DFT results

With HSE06, we obtain for tin incorporated on the indium sublattice (Sn_In) (site 1 of 2) in orthorhombic In4GaAlAs6 (C222) (1 out of 8) (remark: doubtful: it includes the strain energy of another functional's geometry) a substitutional energy of 1.32 eV.

Calculations on zinc incorporated on the germanium sublattice (Zn_Ge) in tetragonal GeSe2 (I-42d) (1 out of 10) with r2SCAN+rVV10 yield a substitutional energy of 1.15 eV.